Calculated properties

Q: What does DFT-PBEsol give for O-site S (S_O) (3-fold site) in NaRuBi2O6 in No. 146 (1 in every 18 substituted)?
A: The density of electronic states g(E) within roughly 0.4 eV on either side of the Fermi level is 0.487 states/eV per atom.

Task: estimate the DFT-PBEsol result for Tl2HgBr4 in No. 12.
Answer: polycrystalline shear wave velocity 0.927 km s⁻¹ and θD^el 96.42 K

Q: What does DFT (LDA) give for Ru4Ni in No. 71 (remark: doubtful: it includes the strain energy of another functional's geometry)?
A: The formation energy from the elements is 0.13 eV atom⁻¹.

Q: What does DFT-PBEsol give for Ag2AuIn in No. 44?
A: The volume per atom is 17.8 Å³ per atom.